{"compound": "cubic PdSi", "space_group": "Pm3̄m, No. 221", "method": "PBEsol+DMFT", "largest lasting moment of a d shell in the paramagnet [μB]": 0.000, "largest instantaneous moment of a d shell [μB]": 0.748, "mass enhancement of the quasiparticles": 1.010}
{"compound": "tetragonal HfRh₆Ti", "space_group": "P4/mmm, No. 123", "system": "under biaxial strain of +1.2% in the (001) plane", "method": "PBEsol+DMFT", "largest lasting moment of a d shell in the paramagnet [μB]": 0.080, "largest instantaneous moment of a d shell [μB]": 1.553, "mass enhancement of the quasiparticles": 1.138}
{"compound": "tetragonal CrCs₄Se₄", "space_group": "I4̄2m, No. 121", "method": "PBEsol+DMFT", "largest lasting moment of a d shell in the paramagnet [μB]": 2.205, "largest instantaneous moment of a d shell [μB]": 2.644}
{"compound": "tetragonal Co₈TiW₃", "space_group": "P4̄m2, No. 115", "method": "PBEsol+DMFT", "largest lasting moment of a d shell in the paramagnet [μB]": 0.354, "largest instantaneous moment of a d shell [μB]": 1.607, "mass enhancement of the quasiparticles": 1.441}
{"compound": "tetragonal HfNi₄S₄", "space_group": "I4̄2m, No. 121", "method": "PBEsol+DMFT", "largest lasting moment of a d shell in the paramagnet [μB]": 0.512, "largest instantaneous moment of a d shell [μB]": 1.055, "mass enhancement of the quasiparticles": 2.861}
{"compound": "hexagonal FeGe", "system": "[0001] axis strained uniaxially by +1.5%", "method": "PBEsol+DMFT", "largest lasting moment of a d shell in the paramagnet [μB]": 1.235, "largest instantaneous moment of a d shell [μB]": 2.038, "mass enhancement of the quasiparticles": 3.029}
{"compound": "orthorhombic AgFeSe₄Sn", "space_group": "Imma, No. 74", "system": "under biaxial strain of -1% in the (001) plane", "method": "PBEsol+DMFT", "largest lasting moment of a d shell in the paramagnet [μB]": 0.935, "largest instantaneous moment of a d shell [μB]": 1.766, "mass enhancement of the quasiparticles": 1.862}
{"compound": "InCr4NiSe8", "space_group": "F-43m", "system": "+0.75% uniaxial strain along [001]", "method": "PBEsol+DMFT", "largest lasting moment of a d shell in the paramagnet [μB]": 3.249, "largest instantaneous moment of a d shell [μB]": 3.463}
{"compound": "Cu5Co7", "space_group": "P3m1", "method": "PBEsol+DMFT", "largest lasting moment of a d shell in the paramagnet [μB]": 0.921, "largest instantaneous moment of a d shell [μB]": 1.606, "mass enhancement of the quasiparticles": 2.266}
{"compound": "trigonal Fe₄MoTa", "space_group": "P3̄m1, No. 164", "system": "under biaxial strain of -1.2% in the (0001) plane", "method": "PBEsol+DMFT", "largest lasting moment of a d shell in the paramagnet [μB]": 0.508, "largest instantaneous moment of a d shell [μB]": 1.858, "mass enhancement of the quasiparticles": 1.549}
{"compound": "orthorhombic TaV₂", "space_group": "Cmmm, No. 65", "system": "[100] axis strained uniaxially by -0.8%", "method": "PBEsol+DMFT", "largest lasting moment of a d shell in the paramagnet [μB]": 0.435, "largest instantaneous moment of a d shell [μB]": 1.931, "mass enhancement of the quasiparticles": 1.300}
{"compound": "monoclinic Ir₅Mn", "space_group": "Pm, No. 6", "system": "under an applied pressure of 4 GPa", "method": "PBEsol+DMFT", "largest lasting moment of a d shell in the paramagnet [μB]": 1.563, "largest instantaneous moment of a d shell [μB]": 2.572, "mass enhancement of the quasiparticles": 1.716}